r2SCAN run on BiMo6Se8 (R-3, #148) finished: states at the Fermi level = 0.47 per eV per atom
r2SCAN run on Pd3PtAl3Si (R3, #146) finished: mean Bader charge (Pd) = -1.33 e, mean Bader charge (Pt) = -2.44 e, mean Bader charge (Al) = 1.98 e, mean Bader charge (Si) = 0.49 e
r²SCAN+rVV10 run on K3Ho3US8 (R-3m, #166) finished: formation energy = -2.11 eV per atom
r²SCAN shifted to the HSE06 gap run on sodium zinc arsenate (P63, #173) finished: refractive index at 589 nm (across c) = 1.69, refractive index at 589 nm (along c) = 1.66
r2SCAN run on Zn2Ga5Al2 (P-1, #2) finished: nearest neighbours (Zn–Ga) = 2.60 Å, nearest neighbours (Ga–Al) = 2.68 Å, nearest neighbours (Ga–Ga) = 2.68 Å
r2SCAN run on ScAgIn (P-62m, #189) finished: mean Bader charge (Sc) = 1.53 e, mean Bader charge (Ag) = -1.16 e, mean Bader charge (In) = -0.37 e
r2SCAN run on Ba4Re6O19 (I23, #197) finished: field gradient Vzz (Ba) = 1.32 ×10²¹ V/m², field gradient's asymmetry (Ba) = 0.00, quadrupole coupling size (Ba) = 7.54 MHz, highest NQR line (Ba) = 3.77 MHz, field gradient Vzz (Re) = 2.52 ×10²¹ V/m², field gradient's asymmetry (Re) = 0.86
r²SCAN+rVV10 shifted to the HSE06 gap run on C12H12ClNO3 (P-1, #2) finished: refractive index at long wavelengths = 1.80, electronic permittivity = 3.26, refractive index at 589 nm = 1.88, birefringence at long wavelengths = 0.511, birefringence at 589 nm = 0.640, Abbe number = 12
r2SCAN run on Cu3Ag (Pmmm, #47) finished: field gradient Vzz (Ag) = 1.57 ×10²¹ V/m², field gradient's asymmetry (Ag) = 0.52
r²SCAN+U run on Zn(VO)2(PO4)2 (Fdd2, #43) finished: energy above hull = 54 meV/atom, density = 4.10 g/cm³
r2SCAN run on CrPd15Sn4 (P4/mmm, #123) finished: formation energy = -0.42 eV per atom
r²SCAN+rVV10 run on RbAgSe4 (P212121, #19) finished: formation energy = -0.46 eV per atom
r2SCAN run on NaYP2S6 (P-1, #2) finished: distance to the next valence band = 0.06 eV
HSE06 run on LiAgIrF6 (C2/c) finished: sizes of the largest moments within atomic spheres (Ir) = 0.53 μB
r²SCAN+U+rVV10 run on Cs2WBr2Cl4 (I4/mmm, #139) finished: net magnetic moment = 0.00 μB per atom
r²SCAN+rVV10 run on Tl3PmSm2S6 (C2/m, #12) finished: electron mass (along b) = 0.59 m_e, electron mass (along a) = 0.60 m_e, electron mass (normal to the ab plane) = 8.4 m_e
r²SCAN+U run on LiTlUBr6 (P-31c, #163) finished: formation energy = -1.51 eV per atom
r2SCAN run on FeRh3 (Cmmm, #65) finished: formation energy = -0.10 eV per atom
r2SCAN run on Mg2Hf3Ag2 (Cmmm, #65) finished: mean Bader basin volume (Mg) = 13.4 Å³, mean Bader basin volume (Hf) = 20.0 Å³, mean Bader basin volume (Ag) = 29.5 Å³
r2SCAN run on ZrPd2Zn (Pmmn, #59) finished: reflectance (450 nm) = 49 %, reflectance (550 nm) = 51 %, reflectance (633 nm) = 52 %, reflectance (650 nm) = 52 %
r²SCAN+rVV10 run on TlMgPuBr6 (P-31c, #163) finished: magnetisation = 0.19 T
r2SCAN run on Y2Cu(SO4)2(TeO3)2 (P-1, #2) finished: bulk over shear modulus = 1.65, longitudinal sound speed = 4.78 km/s, transverse sound speed = 2.77 km/s, mean sound speed = 3.07 km/s, Debye temperature = 386 K, minimum lattice thermal conductivity = 1.0 W/(m K)
r²SCAN+rVV10 run on Zr6CI14 (Cmce, #64) finished: volume = 34.6 Å³ per atom
r2SCAN run on BaNi2Ge (R-3m, #166) finished: nearest neighbours (Ni–Ge) = 2.41 Å, nearest neighbours (Ba–Ni) = 3.10 Å